DFT results

InSb (F-43m) with Te on 6.25% of the Sb sites (9.0×10²⁰ cm⁻³), periodic array of neutral dopants, at the undoped r2SCAN+rVV10 lattice, no spin-orbit coupling
functional: r²SCAN
remark: not checked against measurements
VBM shift upon doping, with host-core alignment: -0.114 eV
unfolded spectral weight of the valence band maximum: 97 %
percentage contribution of tellurium to the valence band maximum (VBM): 3.2 %
CBM energy of the doped crystal relative to the pristine CBM, after alignment at the host cores: -0.119 eV
fraction of spectral weight preserved at the conduction band edge: 99 %
proportion of the CBM wavefunction residing on Te: 2.2 %

aluminum on the gallium site near the interface of a-HfO₂ on a-InGa₃Zn₂O₈, 0.6 Å into the amorphous InGa3Zn2O8 from interface 2, at a site bonded to 4 O
functional: HISS
remark: one site in one model; shallow levels aren't counted
thermodynamically stable charge state for all Fermi levels in the gap of amorphous InGa₃Zn₂O₈: 0.00 e